Simulation summary

HISS gives the (100) SnAg2Au surface (No. 119) (4.3 Å film) a calculated energy gap of 0.0 eV.
TASK gives a neutral Al antisite on the Zn site (Al_{Zn}) (site 2 of 3) in AlZn3ScO6 (No. 160) (33-atom cell) a calculated width of the largest electronic gap close to E_F of 3.477 eV and a calculated highest occupied to lowest unoccupied eigenvalue gap of 0.000 eV.
PBEsol gives InPd2Sr (No. 194) a lowest zone-center optical phonon frequency (negative if imaginary) of 38.57 cm⁻¹.
OFR2 predicts that neutral interstitial Cu (Cu_{i}) in Cu4Au2Pt (No. 139) (28-atom cell) has a near-Fermi-level density of states (DOS, window half-width ≈ 0.4 eV) of 0.328 states/eV per atom.
LDA predicts that a neutral Pb vacancy defect (Vac_{Pb}) (site 2 of 2) in ordered K0.5Na0.5PbBr3 (No. 146) (30-atom cell, from the pure elements) (remark: doubtful: it includes the strain energy of another functional's geometry) has a formation enthalpy of 3.8 eV.
r²SCAN gives Mn replacing Ti (Mn_{Ti}) in Nb5Ta2TiC4 (No. 156) (1 in 4) a length of lattice vector a of 3.114 angstrom, a lattice constant c of 19.80 angstrom, a mean distance between the dopant and its 3 nearest neighbours of 2.139 angstrom and a relative change in mean atomic volume of -0.376 %.
HSE06 predicts that the (10-10) surface of MgGdAg (P-62m) (13.2 Å film) (remark: not the ground state) has an electron work function of 3.1 eV.
HSE06 gives ordered Sc0.375Ga0.625N (No. 119) a calculated energy gap of 3.4 eV.
r²SCAN predicts that a neutral Ge vacancy defect (Vac_{Ge}) (next to 1 C) in Sn2Ge3C (No. 8) (30-atom cell) (remark: doubtful: the average over energy may be far from the value at the Fermi level itself, and can even change the other way) has a near-Fermi-level density of states (DOS, window half-width ≈ 0.4 eV) of 0.199 states/eV per atom.
r2SCAN+rVV10 predicts that the (11-20) surface of KIrF6 (R-3m) (3.8 Å film) has an electron affinity (EA) of 6.8 eV.
r²SCAN predicts that the (110) NiPd3PtFe5 surface (No. 99) (5.6 Å film) has a near-Fermi-level density of states (DOS, window half-width ≈ 0.2 eV) of 0.637 states/eV per atom, a spin polarization near the Fermi level of -56.66 % and a maximum spin magnetic moment on a single atom of 3.467 μ_B.
HSE06 predicts that CsKLiAlH6 (F-43m) has a calculated energy gap of 3.2 eV.
HSE06 gives TiRh4Zn2Al (P4/mmm) a near-Fermi-level density of states (DOS, window half-width ≈ 0.4 eV) of 0.192 states/eV per atom.
PBEsol gives ZnIn2Se3S (Cm) a longitudinal wave speed c_L in a polycrystal of 3.601 km s⁻¹, an isotropic aggregate V_S of 2.000 km s⁻¹ and an elastic Debye temperature θ_D of 224.5 K.
SevenNet-l3i5 (machine-learned potential) predicts that La6As3BiSb2 (No. 12) has an incompressibility of 54 GPa.
HISS predicts that the (010) CrSrBaO4 surface (No. 11) (5.8 Å film) has an electron affinity (EA) of 1.4 eV.
MACE-MPA-0+D3(BJ) (machine-learned potential) predicts that ZrTeS4 (No. 10) has a lowest zone-center optical phonon frequency (negative if imaginary) of 39.77 cm⁻¹.
TASK predicts that a two-dimensional (2D) nanosheet of PH4I (No. 129) (2 layers) has an electron affinity (EA) of 2.4 eV.
HSE06 predicts that Cd substituting for Au (14-fold site) in Au8Cu4Bi (C2/m) (1 in 16) has a near-Fermi-level density of states (DOS, window half-width ≈ 0.4 eV) of 0.284 states/eV per atom.
MACE-MPA-0 (machine-learned potential) predicts that ordered Mg0.25Cd0.125Hg0.125Zn0.5Te (No. 38) has an isotropic aggregate V_S of 1.725 km s⁻¹ and an elastic Debye temperature θ_D of 179.9 K.
HSE06 gives a (111) thin film of WNb (about 7 Å thick) an electron work function of 3.4 eV.
r²SCAN gives the (11-20) HgScRbBr6 surface (No. 149) (10.6 Å film) an ionization potential (IP) of 7.2 eV.
PBEsol predicts that a (110) film of YSc2Ni3 (about 9 Å thick) has a length of lattice vector a of 4.512 angstrom, a length of lattice vector b of 9.594 angstrom, a mean distance to the closest neighbouring atom of 2.562 angstrom and a thickness excluding van der Waals radii of 7.235 angstrom.
PBEsol gives Mg2ZrFeRh4 (P4/mmm) a net spin moment of 0.5 Bohr magnetons per atom.